First-principles data

formula  symmetry  system  method  remark  work function [eV]
In6AsSb5  Amm2  (110) surface, 8.4 Å film  vdW-DF-cx  -  4.10
CuPd₂Ca₂  -  (100) slab, about 7 Å thick (on the ordered crystal's own axes)  PBEsol  -  3.40
MnSn₂Te₄ (100) surface  C2/m  20.3 Å film  HSE12  doubtful: this k-mesh is coarse for a metal  4.78
MoTa₃ (010) surface  P2₁/m  6.9 Å film  HSE06  -  4.86